crystal	symmetry	system	method	remark	result
Ta(NMe2)5 adsorbed on fluorinated rutile TiO2(110), with 5.2 terminal F and 5.2 bridging F per nm²	-	coverage 0.87 per nm², reacted: TaC10H30N5F (with F from the surface, unbound), 1 N-N bond formed	RPBE-D3//r²SCAN+rVV10	not checked against measurements; electrons probably enter the slab's conduction band, so it's sensitive to the cell and method; depends on the slab's thickness; the surface is metastable, as it has a lower form; other products may be lower	reactive adsorption energy E<sub>ads</sub> vs. gas-phase adsorbate (more negative = stronger binding) -1.77 eV
bixbyite indium(III) oxide	No. 206	point defect Te<sub>O</sub>, total spin moment of 0 μB in the +2 charge state and 1 μB in the +1 charge state	DFT-r2SCAN	one charge is never the lowest (negative U)	generalised configuration coordinate offset ΔQ between the +2 and +1 charge states 3.97 amu^½ Å; maximum displacement of any atom between the q = +2 and q = +1 geometries 0.19 Å
gas-phase dissociative ionization e⁻ + MgCp(iPr) → Mg(iPr) + Cp⁺ + 2 e⁻	-	-	ωB97M-V//ωB97X-D3(BJ)	not checked against measurements	thermochemical onset at 0 K 11.91 eV
m-hafnia	-	Sn<sub>Hf</sub>–Ta<sub>Hf</sub> pair, charge 0, spin 1/2, about C1 symmetry, nucleus: Hf with 7 O at 2.05 to 2.24 Å, 3.96 Å from the atom with the most spin	DFT-HSE06	this charge is never the stable one	integrated spin magnetization in the atom's Voronoi volume 0.006 electrons; atomic d spin population ρ<sub>d</sub> (PAW sphere) 0.005 electrons
aqueous [La(C2H7O7P2)(H2O)7]²⁺	-	capped square antiprismatic, singlet, ligand bound by 2 phosphoryl O, protonated at alcohol O and phosphoryl O ×3; ligand, in any protonation state: 1-hydroxyethane-1,1-diphosphonate	ωB97M-V/SMD//B3LYP-D4 with 12 explicit outer waters	-	net IAO charge on the outer-sphere waters 0.49 e
decomposition of WOF<sub>4</sub>* to WF<sub>4</sub>* + O* over silicon-terminated tetragonal WSi<sub>2</sub>(112) with preadsorbed tungsten (18.5 atoms/nm²)	-	1.24 nm² surface supercell	RPBE//rev-vdW-DF2	the barrier may be too high, as the path starts above the reactants' lowest state; the surface itself rearranges; the layer is metastable; further bonds break past the saddle	transition-state energy relative to the gas-phase reactant -3.11 eV
amorphous Ga-Zn-O with Ga:Zn = 2:1	-	O atom (bonded to 2 Ga and 1 Zn; 2.60 Å from the defect) at interstitial H (charge -1; as a hydroxyl; nearest metals Zn at 2.4 Å, Ga at 2.4 Å, Ga at 2.4 Å, Zn at 2.5 Å and Ga at 2.6 Å)	DFT-r2SCAN	such values missed their lab check; a learned potential made the glass; metals trap two of the electrons; includes a lasting rearrangement of the glass	¹⁷O quadrupole coupling C_Q (eQV_zz/h) 4.96 MHz; asymmetry η<sub>Q</sub> of the quadrupole coupling tensor 0.26
a-InGaZnO (In:Ga:Zn = 2:3:1)	-	Ga atom (bonded to 5 O; 2.47 Å from the defect) at an O vacancy holding two H (charge +2; as one H on metal and a hydroxyl; the missing O was bonded to 1 In and 2 Ga; nearest metals Ga at 1.8 Å, In at 2.2 Å, Ga at 2.5 Å, Ga at 3.4 Å and Ga at 3.8 Å)	LAK on r²SCAN geometries	such values missed their lab check; a learned potential made the glass	⁷¹Ga QCC (C_Q) -16.0 MHz
a-InGaZnO (In:Ga:Zn = 3:2:1)	-	O atom (bonded to 1 In, 1 Ga and 1 Zn; 3.98 Å from the defect) at an O vacancy holding one H (charge -1; as H on metal; the missing O was bonded to 2 In, 1 Ga and 1 Zn; nearest metals Zn at 1.8 Å, Ga at 2.0 Å, In at 2.2 Å, In at 2.6 Å and In at 3.3 Å)	LAK on r²SCAN geometries	such values missed their lab check; a learned potential made the glass; it may ionize in a larger cell; metals trap two of the electrons, and in HSE06 such forms are almost never as stable as charge +1; includes a lasting rearrangement of the glass	¹⁷O quadrupole coupling C_Q (eQV_zz/h) 6.21 MHz
gas-phase dissociative electron attachment e⁻ + VCl3(NHtBu) → VCl2(NHtBu)⁻ (rearranged) + Cl	-	-	PBE0-D3(BJ)//ωB97X-D3(BJ)	not checked against measurements	thermochemical onset at 0 K 1.49 eV
Sn on Ga's site with added H near the interface of amorphous Al2O3 on amorphous InGaZnO4	-	2.5 Å into the amorphous InGaZnO4 from interface 2	DFT-r2SCAN	one site in one model; includes a wider rearrangement of the stack; not checked against measurements	energy gain on capture of a free H atom (positive if bound) without change of the charge state +1 1.46 eV
silicon carbodiimide nitride (Si<sub>2</sub>CN<sub>4</sub>)	No. 41	point defect Zr<sub>C</sub>	DD-RSH-CAM	this charge state isn't settled	nearest-neighbor Zr-N distance (charge state -4) 1.90 Å; zirconium displacement from the lattice site in the -4 charge state 1.46 Å
amorphous Ga-Zn-O with Ga:Zn = 5:1	-	Ga atom (with a share of the trapped electrons; neighbours O at 1.86 and 1.98 Å; H at 1.63 Å; nearest metal Ga at 2.56 Å; 1.62 Å from the defect) at an O vacancy with one H 2.9 Å away (charge -1; as H on metal; the missing O was bonded to 3 Ga; the metals nearest to the vacant site are Ga at 1.5 Å, Ga at 1.6 Å, Ga at 2.1 Å, Ga at 3.1 Å and Ga at 3.5 Å)	LAK on r²SCAN geometries	such values missed their lab check; a learned potential made the glass; metals trap two of the electrons	⁷¹Ga QCC (C_Q) 21.9 MHz; asymmetry η<sub>Q</sub> of the quadrupole coupling tensor 0.48
decomposition of chemisorbed or physisorbed CNH<sub>2</sub> to surface-bound CNH and H on Al/Ru-terminated RuAl(110)	-	-	optB88-vdW//rev-vdW-DF2	not checked against measurements	reaction energy with each species adsorbed separately 0.09 eV
CuAl2	I4/mcm	randomly placed Cl atoms on Al sites, 11.9 per 100 lattice sites, or 18% of the Al sites	r²SCAN on PBEsol geometries	the lattice partly rebuilt itself on relaxing; a cell changed shape, which a film might not allow	g(E<sub>F</sub>), electronic density of states per atom at the Fermi level 0.27 states/(eV atom)
clean Ir(111)	-	band of the rock of CH3 bonded to N (the highest in wavenumber of 3 such; one mode per cell) at the reacting site before the step NMe2* + H* → HNMe2 (earlier: HNMe2 dissociates at a bond to H), 1.0 nm² supercell	DFT-PBEsol	not checked against measurements	IR intensity per cell from the dynamic dipole normal to the surface 1.3 km/mol
a 3-atom Rh cluster on bare monoclinic ZrO2(-111)	-	lowest form found, unreacted with the surface	rev-vdW-DF2	the same calculation in r2SCAN+rVV10 missed its lab check	excess energy per atom relative to the bulk metal 2.38 eV; E<sub>b</sub> = (E<sub>slab</sub> + n E<sub>atom</sub> − E<sub>cluster</sub>/slab)/n 3.73 eV
clean Cu(100)	-	F atom (bonded to C; one of 6 alike) of intact adsorbed hexafluoroacetylacetone (enol), surface coverage 0.99 nm⁻²	r²SCAN ΔSCF on r²SCAN+rVV10 geometries	not checked against measurements	core-level F 1s binding-energy shift (relative to F bonded to C in gaseous Hhfac, a mean over 6 such atoms, after adding the adsorbate-free surface's work function) -2.63 eV; initial-state part of the F 1s shift (relative to F bonded to C in gaseous Hhfac, a mean over 6 such atoms, after adding the adsorbate-free surface's work function) -0.46 eV; final-state (screening) part of the F 1s shift (relative to F bonded to C in gaseous Hhfac, a mean over 6 such atoms, after adding the adsorbate-free surface's work function) -2.17 eV
silicon carbide (SiC)	No. 186	recoil event initiated on the carbon sublattice, polytype 4H, site: one of the inequivalent positions, coordination: 4 Si, cell: 192 atoms at 0 K, recoil direction: [-1 0.52 0.48 0.73], angle to bonded-neighbor direction: 45°, impact parameter: 0.9 Å to Si lying 4.3 Å ahead	r²SCAN molecular dynamics	not checked against measurements; run without spin, though a magnetic state lies lower	E<sub>stored</sub> (relaxed defects, E<sub>PKA</sub> = 27.1 eV) 11.72 eV
CdTe (F-43m) with Na on 3.12% of the Cd sites (4.5×10²⁰ cm⁻³)	-	periodic array of neutral dopants, at the undoped r2SCAN+rVV10 lattice, no spin-orbit coupling	TASK on r²SCAN geometries	the same calculation in HSE06 missed its lab check	calculated doping-induced band gap change between the host-like band edges 0.056 eV
a shorted capacitor of polar (Pca21) ZrO2 (001) between Ti-ended TiN(111) electrodes	-	8 cation planes thick, rock-salt TiN strained to fit the film, abrupt single-domain model, polarization counted from cubic fluorite, with 1 O removed for each outermost cation at its top interface	r²SCAN+rVV10	not checked against measurements; a band edge is near the Fermi level in r2SCAN+rVV10, so carriers may spill into the film; electrons in the film probably pin an interface's barrier	difference in average electron barrier height of the two interfaces (polarization up minus down) -0.20 eV
the gas-phase protolysis WBr4I + HI → WBr3I2 + HBr	-	-	r²SCAN-D4//ωB97X-D3(BJ)	the same calculation in ωB97M-V missed its lab check on activation energies; strong spin-orbit coupling is left out	H(TS) − H(separated reactants) at 298 K on the doublet (S = 1/2) surface 7.8 kJ mol⁻¹
the reaction Co(tmeda)Cl2(g) + 2/7 (CH3)2NNH2(g) → Co(s) + 6/7 tmeda(g) + 1/7 CH3N(CH3)CHCHN(CH3)CH3(g) + 4/7 HCN(g) + 2 HCl(g)	-	tmeda: tetramethylethylenediamine	ωB97M(2) with measured sublimation enthalpies	the same calculation in ωB97M-V missed its lab check	ΔH_298K for the reaction 2.28 eV
2×1 reconstruction of the clean Ge(001) surface	-	reaction Si2H6(g) → Si2H5* + H* (dissociative adsorption) at neighbouring atoms of two dimers in one row (bare Ge and bare Ge), surface cell area 2.56 nm²	HSE06-D3(BJ)//r²SCAN+rVV10	not checked against measurements	adsorption energy of the reactant before it reacts (negative values mean binding) -0.73 eV; reaction energy from separated reactants to product -1.61 eV
Ru2Al3	I4/mmm	Pt migration by the vacancy mechanism, starting from Pt on Al's site and a vacancy of Al, whose lowest pair has Pt moved to Ru's site	DFT-r2SCAN	not checked against measurements; an upper bound; activation energies built on it missed their lab check	in-plane migration barrier, (001) plane 1.58 eV; upper bound on the migration barrier for three-dimensional diffusion 3.08 eV; highest saddle-point energy for solute jumps, relative to the most stable solute–vacancy pair 0.63 eV
gas-phase dissociative electron attachment e⁻ + RhCp(CO)(thf) → Rh(CO)(thf) + Cp⁻	-	thf: tetrahydrofuran	B2GP-PLYP-D3(BJ)//ωB97X-D3(BJ)	not checked against measurements	thermochemical onset at 0 K 1.24 eV
amorphous Ni<sub>60</sub>Nb<sub>40</sub> with one Ni atom replaced by Pt	-	avg. over sites	PBEsol on r²SCAN geometries	the same calculation in r2SCAN missed its lab check; a learned potential made the glass; only 2 sites gave a value; sites were chosen for an easy hop of the host's atom	difference in vacancy-mediated diffusion activation energy from Ni self-diffusion, taken as barrier difference less vacancy binding energy -0.15 eV
gas-phase formation of Ti(CH<sub>3</sub>CH<sub>2</sub>O)Cl<sub>3</sub> and HCl from TiCl<sub>4</sub> and CH<sub>3</sub>CH<sub>2</sub>OH by protonolysis	-	-	PW6B95-D3(BJ)//ωB97X-D3(BJ)	the same calculation in ωB97M-V missed its lab check on transition metals' reaction enthalpies	ΔH<sub>rxn</sub> at 298 K -21.2 kJ mol⁻¹
wurtzite AlN	P63mc	Ga on Al's site next to Si on Al's site, charge +1, atom: Ga with 4 N at 1.93 to 2.00 Å, part of the defect	DFT-r2SCAN	-	net Bader charge on Ga in the ground state 1.60 e
bare Al(111)	-	Mo atom (in C6MoO5; bonded to 6 C) of reacted Mo(CO)6 (split into C6MoO5 (on Al) and O (on Al)), coverage 0.91 per nm²	RPBE ΔSCF on r²SCAN+rVV10 geometries	not checked against measurements; other products may be lower; less sure for a transition metal in a compound	Mo 3d5/2 core-level shift vs. Mo bonded to 6 C in gaseous molybdenum hexacarbonyl (adsorbate-free surface work function added) -2.76 eV
O_i in the interfacial region of Al<sub>2</sub>O<sub>3</sub> on Ge(001)	-	0.1 Å into the amorphous Al2O3 from interface 2, the lower (001) face of Ge against Al2O3, bonded to 1 Al + 2 Ge at charge 0, bonded to 2 Ge at charge -2, Fermi level at the VBM of Ge, against O2 molecules	HISS	one site in one model; the defect moves or rebonds away from this site; not converged with the cell's size; not checked against measurements	E<sub>f</sub> (q = 0) -2.29 eV
6-atom Mo cluster on the bare m-WO<sub>3</sub>(001) surface	-	lowest-energy structure found, unreacted with the surface	HSE06+D3(BJ)//r²SCAN+rVV10	the same calculation in r2SCAN+rVV10 missed its lab check; an atom lies within the surface; includes the cost of raising sunken adatoms to the surface; rests on an intact structure that is metastable against reacting with the surface	binding energy per atom relative to isolated adatoms (positive = bound) 0.02 eV